Computed values

single ruthenium adatom on ruthenium (0001) with silver on a quarter of the top-layer lattice sites; PBEsol (remark: the added element's arrangement is assumed); shortest adatom–Ru bond length at the global-minimum site: 2.35 Å; Δz from the clean surface's topmost atom, at the most stable binding site: 1.24 Å; Bader charge at the most stable site: -0.04 e; unsigned Hirshfeld spin moment of the adatom in its ground-state adsorption site: 0.00 μB